First-principles data

At the r2SCAN level, double perovskite Ca2NiWO6 shows a magnetic moment per atom of 0.20 μ_B/atom.